- intermetallic Sc$_2$MgZr$_5$ (space group Amm2, #38): r²SCAN K$_0$ 75 GPa
- LaMg16Al12 (space group R3m): r²SCAN number of electrons in occupied 5d states per La atom 3.1, mean energy of the filled lanthanum 5d states measured from the Fermi level -2.23 eV, number of electrons in occupied 4f states per La atom 0.1, mean energy of the filled lanthanum 4f states measured from the Fermi level -1.46 eV, number of electrons in occupied 3p states per Al atom 2.9, mean energy of the filled aluminum 3p states measured from the Fermi level -3.13 eV
- Zr$_3$NiPd$_3$As$_4$ (zirconium nickel palladium arsenide) (space group Pm, #6): r²SCAN free-carrier plasma frequency 0.97 eV, √⟨v_F²⟩ 2.15 ×10⁵ m/s, ρ$_{0λ}$ product 121 ×10⁻¹⁶ Ω m², minimum unscreened plasma frequency 0.69 eV, plasma frequency along the direction where it is highest 1.16 eV, product of bulk resistivity and mean free path (ρ$_{0λ}$) along the optimal axis 81.0 ×10⁻¹⁶ Ω m²
- intermetallic Ti$_3$Ta$_4$Nb$_4$ (space group C2/m, #12): r²SCAN small-sphere absorption in water over the 400–700 nm range 16 μm²/μm³, small-sphere absorption in water over the 700–1350 nm range 3.6 μm²/μm³
- Cu3Au-type ScPt$_3$: r²SCAN mean Bader charge on scandium atoms 1.72 e, mean Bader charge on platinum atoms -0.57 e
- BaRh$_3$P$_2$ (barium rhodium phosphide) (space group C2/m, #12): r²SCAN width of the photon-energy range with hyperbolic dispersion 0.00 eV, mean imaginary dielectric constant ε₂ due to interband transitions at wavelengths of 800 to 2500 nm 32
- AuSbAs$_2$ (space group C2/m, #12): r²SCAN lightness (L*) 83, CIELAB a* 0.00, b* coordinate in CIELAB colour space 2, C* 2
- TiNb$_2$O$_6$ (titanium niobium oxide) (space group C2, #5): r2SCAN+U nearest-neighbour Nb–O distance 1.90 Å, nearest-neighbour Ti–O distance 1.95 Å
- Cs$_2$Cu$_2$TiSe$_4$ (cesium copper titanium selenide) (space group P4$_2$/mcm, #132): r2SCAN+rVV10 ab-plane hole mass 1.3 m₀, m$_h$* (∥ c) 2.8 m₀
- La6RhO12 (space group R-3): HSE calculated E$_g$ (direct) 1.48 eV
- ordered RbLiSe$_{0.5}$S$_{0.5}$ (space group P4mm, #99): r2SCAN+rVV10 atomic volume 25 Å3/atom
- LiTl(NO$_3$)$_2$ (space group C2/c, #15): r²SCAN atomic volume 13 Å3/atom